Calculated properties

FrO₄Rb₂Ta in #121, +2% biaxial strain in the (001) plane | r²SCAN | volume: 24.3 Å³ per atom